{"formula": "BeCu2I4", "sg": "I-42m", "xc": "MS0", "E_form [eV per atom]": -0.43}